First-principles data

Mg4Pd2GaAl (space group P-6) by DFT (PBEsol) → energy relative to the P-6m2 order -1.471 meV/atom
LiSr2AgP2 (space group Pmmn) by PET-OMat-S (machine-learned potential) → energy relative to the P-6m2 order -1.065 meV/atom
Ca2AgAuAs2 (space group Pmmn) by DFT (PBEsol) → energy relative to the P-6m2 order 1.734 meV/atom
La2S2HF (space group Pmma) by DFT (PBEsol) → energy relative to the P-6m2 order 6.266 meV/atom
Ca2Cu2AsSb (space group Pmmn) by DFT (r2SCAN) → energy relative to the P-6m2 order -12.73 meV/atom
Na2AgAuTe2 (space group Ama2) by DFT (PBEsol) → energy relative to the P-6m2 order 4.607 meV/atom
Ni3In2Bi (space group P6/mmm), P6/mmm-ordered, unlike-pair fraction 67% by DFT (LDA) (remark: doubtful: it includes the strain energy of another functional's geometry) → energy relative to the P-6m2 order 13.15 meV/atom
Li2Ba2AsBi (space group Ama2) by BEEF-vdW (remark: doubtful: it includes the strain energy of another functional's geometry) → energy relative to the P-6m2 order -2.085 meV/atom
AgAuIn4 (space group Pmma) by DFT (PBEsol) (remark: doubtful: the cells may differ in a second way, such as a distortion that only some of them made, so their differences needn't come from the stated change) → energy relative to the P-6m2 order -4.790 meV/atom
Cs4RbKBi2 (space group P-62m) by DFT (r2SCAN) → energy relative to the P-6m2 order -1.204 meV/atom
ordered Hf0.5Ti1.5Sn (space group P3m1) by DFT (LDA) (remark: doubtful: it includes the strain energy of another functional's geometry) → energy relative to the P-6m2 order -41.79 meV/atom
HfZrSbAs (space group P-3m1) by AM05 (remark: doubtful: it includes the strain energy of another functional's geometry) → energy relative to the P-6m2 order 1.609 meV/atom
Sr4PdCuZn2 (space group P-6) by vdW-DF3-opt2 (remark: doubtful: it includes the strain energy of another functional's geometry) → energy relative to the P-6m2 order 0.557 meV/atom
CaLaGdCu6 (space group P63/mmc) by HISS (remark: doubtful: it includes the strain energy of another functional's geometry) → energy relative to the P-6m2 order -2.562 meV/atom
ordered Zr2Al0.5In0.5 (space group Pmmn) by PET-OMat-S (machine-learned potential) → energy relative to the P-6m2 order -7.963 meV/atom